Simulation summary

1. monoclinic Ag2SnSbTe4 [P2/m], neutral silver antisite on the antimony site (Ag(Sb)), vs. pure elements, 32 atoms/cell: DFT (r2SCAN) defect formation enthalpy ΔH_f 0.33 eV
2. trigonal YSc3C2S2 [P3m1], neutral carbon-site vacancy (V(C)) (next to 3 Sc and 3 Y), vs. pure elements, 32 atoms/cell: DFT (r2SCAN) defect formation enthalpy ΔH_f 1.77 eV
3. tetragonal niobium aluminum boride Nb4AlB [P4/mcc], neutral boron antisite on the aluminum site (B(Al)), vs. pure elements, 24 atoms/cell: DFT (LDA) (remark: doubtful: it includes the strain energy of another functional's geometry) defect formation enthalpy ΔH_f 0.75 eV
4. tetragonal Ba2MgAg7 intermetallic [P-4m2], neutral magnesium antisite on the silver site (Mg(Ag)) (site 5 of 5), vs. pure elements, 30 atoms/cell: hybrid DFT (HSE06) (remark: doubtful: it includes the strain energy of another functional's geometry) defect formation enthalpy ΔH_f 0.33 eV
5. rhombohedral vanadium cobalt nickel silicide V2CoNiSi2 [R-3m], neutral vanadium antisite on the nickel site, vs. pure elements, 24 atoms/cell: DFT-PBEsol defect formation enthalpy ΔH_f 0.34 eV
6. tetragonal SrMg2In9 intermetallic [P4/mmm], neutral magnesium antisite on the indium site (Mg(In)) (site 4 of 4), vs. pure elements, 24 atoms/cell: hybrid DFT (HSE06) (remark: doubtful: it includes the strain energy of another functional's geometry) defect formation enthalpy ΔH_f -0.07 eV
7. monoclinic barium tin germanide Ba2SnGe [P21/m], neutral germanium-site vacancy (V(Ge)), vs. pure elements, 32 atoms/cell: PET-MAD-S 1.6 (machine-learned potential) defect formation enthalpy ΔH_f 1.69 eV
8. cubic gold tin antimonide AuSnSb [F-43m], neutral interstitial gold (Au(i)), vs. pure elements, 24 atoms/cell: hybrid DFT (HSE06) (remark: doubtful: it includes the strain energy of another functional's geometry) defect formation enthalpy ΔH_f 0.76 eV
9. monoclinic Pb3SSe2 [C2/c], neutral interstitial selenium (Se(i)), vs. pure elements, 36 atoms/cell: r²SCAN+rVV10 defect formation enthalpy ΔH_f 1.67 eV
10. orthorhombic silver nickel gallium fluoride AgNi2GaF8 [Cmmm], neutral fluorine-site vacancy (V(F)) (2-fold site), vs. pure elements, 24 atoms/cell: DFT (r2SCAN) defect formation enthalpy ΔH_f 4.37 eV
11. Y6ScAlN8 [R-3m], neutral N interstitial, 48-atom cell, from the pure elements: TM (remark: doubtful: it includes the strain energy of another functional's geometry) defect formation enthalpy ΔH_f 1.30 eV
12. tetragonal nickel silicide Ni8Si [I4/mmm], neutral silicon antisite on the nickel site (Si(Ni)) (next to 10 Ni and 2 Si), 27-atom simulation cell, Ni-rich chemical potentials: DFT (r2SCAN) defect formation enthalpy ΔH_f 0.36 eV
13. Al2BP2As [P3m1], neutral B vacancy, 54-atom cell, from the pure elements: DFT (r2SCAN) defect formation enthalpy ΔH_f 1.94 eV
14. tetragonal MnAu12Ag3 intermetallic [P4/mmm], neutral manganese antisite on the gold site (Mn(Au)) (site 3 of 5), vs. pure elements, 32 atoms/cell: OFR2 (remark: doubtful: it includes the strain energy of another functional's geometry) defect formation enthalpy ΔH_f -0.04 eV
15. orthorhombic CuRh2Sn2 intermetallic [Pmma], neutral copper antisite on the rhodium site (Cu(Rh)) (11-fold site), vs. pure elements, 30 atoms/cell: PET-OMAD-S (machine-learned potential) defect formation enthalpy ΔH_f 0.91 eV
16. orthorhombic scandium rhodium germanide Sc6Rh5Ge [Immm], neutral rhodium-site vacancy (V(Rh)) (site 1 of 3), vs. pure elements, 24 atoms/cell: SevenNet-0 (machine-learned potential) defect formation enthalpy ΔH_f 2.02 eV